Calculations on BaPbRu2O6 (space group P3m1, no. 156) with MS-B86bl yield a DOS within ~0.2 eV of EF of 0.680 states/eV per atom. With SCAN, we obtain for ZrNbSi2Bi2 (space group P4mm, no. 99) (-2.4% axial strain in the [001] direction) (remark: doubtful) a DOS within ~0.2 eV of EF of 0.320 states/eV per atom. With LDA, we obtain for CaCuO2 (space group P21/m, no. 11) (2 GPa) a DOS within ~0.2 eV of EF of 0.252 states/eV per atom. Calculations on 211 MAX phase Ti2AlC (biaxially strained by +3% in the (10-10) plane) with AM05 yield a DOS within ~0.2 eV of EF of 0.363 states/eV per atom. With r2SCAN, we obtain for In2NBi (space group P4/nmm) a DOS within ~0.2 eV of EF of 0.404 states/eV per atom. With PBEsol, we obtain for CoCuSb (space group F-43m, no. 216) a DOS within ~0.2 eV of EF of 0.889 states/eV per atom, a mean Fermi velocity ⟨vF⟩ of 4.550 10⁵ m/s, a C11 of 120.1 GPa, a C12 of 127.8 GPa and a C44 of 19.39 GPa. With HSE06+D3(BJ), we obtain for Ti2PtSe6 (space group C2/m, no. 12) (1.5 GPa) a DOS within ~0.2 eV of EF of 0.043 states/eV per atom. With WC, we obtain for trigonal BaSi2 (space group P-3m1) a DOS within ~0.2 eV of EF of 0.274 states/eV per atom and a mean Fermi velocity ⟨vF⟩ of 6.043 10⁵ m/s. With SG4, we obtain for Pt4Ag3Sn (space group I4/mmm, no. 139) (biaxially strained by +2.4% in the (110) plane) (remark: doubtful: the k-mesh, or the interpolation on it, may be too coarse) a DOS within ~0.2 eV of EF of 0.374 states/eV per atom. Calculations on B2 rhodium aluminide (biaxially strained by +2% in the (110) plane) with AM05 yield a DOS within ~0.2 eV of EF of 0.335 states/eV per atom and a mean Fermi velocity ⟨vF⟩ of 5.027 10⁵ m/s. Calculations on FePTe4 (space group C2/m, no. 12) with LDA yield a DOS within ~0.2 eV of EF of 0.654 states/eV per atom. Calculations on SrAlB2O6 (space group R-3) (at 2 GPa) with LDA yield a DOS within ~0.2 eV of EF of 0.853 states/eV per atom.